First-principles data

Calculations on SiMe3Cl adsorbed on α-quartz SiO2(0001) with 9.7 geminal silanols per nm² (coverage 0.70 per nm², intact) with r2SCAN+rVV10 yield a shortest adsorbate-surface Cl(ads)···Si(surf) contact (non-bonded) of 3.69 Å and a largest change in silicon-chlorine bond length on adsorption of 0.014 Å.